Simulation summary

With r2SCAN, we obtain for BaZrAsPO8 (Cm) (-2.4% biaxial strain in the (001) plane, other dimensions held) a minimum optical phonon frequency ω$_{min}$ at the Γ point (imaginary modes negative) of -58.39 cm-1, a one-third of the trace of the high-frequency dielectric tensor of 3.050 and an orientationally averaged refractive index in the long-wavelength limit of 1.747. With r2SCAN+SOC, we obtain for cubic GaCuHf$_{2}$ (Fm$\bar{3}$m, no. 225) (remark: doubtful) a ⟨v$_{F}$⟩ of 3.005 10⁵ m/s.